We ran optB86b-vdW on trigonal CaO2Zn (P3_121) and found that its computed lowest direct bandgap is 2.450 eV.